DFT results

In3GaSe3S (space group P3m1), Sn-on-Ga substitution, (0001) biaxial strain ε_∥ = -1.6% (ordered-cell indexing), 1 of 4 sublattice sites by PBE+D3(BJ) -> lattice constant a 3.863 Å, lattice constant c 16.60 Å, mean distance from the doped site to its 4 nearest neighbours 2.733 Å, change in volume per atom 0.671 %